First-principles data

* Ge$_6$Mn$_4$Ni$_7$ [Im$\bar{3}$m, No. 229]: r²SCAN ΔH$_f$ -0.29 eV atom⁻¹